Calculations on InScSe$_3$ [Cmc2$_1$] with HSE06 hybrid DFT yield a calculated least direct gap of 1.70 eV and a calculated band gap with spin-orbit coupling of 1.18 eV.
With r2SCAN meta-GGA, we obtain for Ni$_2$Co$_3$La [P6/mmm] a volume of 14.3 Å³ per atom.
With r2SCAN+rVV10, we obtain for KSc18Te21 [P-62m] a bulk modulus of 33 GPa.
With HSE06 hybrid DFT, we obtain for Ti$_{16}$PdSr$_{15}$O$_{48}$ [I4mm] an energy of formation of -3.19 eV per atom.
Calculations on Ba2PtO3 [Immm] with HSE06 hybrid DFT yield a net moment of 0.00 μB per atom.
Calculations on NbTiZrO$_6$ [P2$_1$/c] with r2SCAN meta-GGA yield a volume of 10.9 Å³ per atom.
Calculations on IrP3O9 [P-6c2] with HSE06 hybrid DFT yield a calculated band gap of 4.21 eV.
With HSE06 hybrid DFT, we obtain for CaHfC$_3$N$_6$ [R3c] a calculated band gap of 4.72 eV.